Computed values

AlSb (aluminium antimonide) (space group #216), intrinsic stacking fault (ISF) on (111), n = 10×10²⁰ cm⁻³ by PBEsol on r2SCAN geometries (remark: not checked against measurements) → fault energy per unit area 14.4 mJ/m²
GaAs (space group F-43m), antiphase boundary on (110), after sliding sideways from the ideal structure, with 10×10²⁰ free electrons per cm³ by DFT (r2SCAN) (remark: not checked against measurements) → fault energy per unit area 450 mJ/m²
Ag (metallic silver) (space group #225), extrinsic-type stacking fault on the (111) plane by DFT (r2SCAN) (remark: not checked against measurements) → fault energy per unit area 18.9 mJ/m², unrelaxed fault energy 19.1 mJ/m²
AlN (aluminium nitride) (space group #186), (0001) I2 intrinsic stacking fault, p = 2×10²⁰ cm⁻³ by LDA on r2SCAN geometries (remark: not checked against measurements) → fault energy per unit area 198 mJ/m²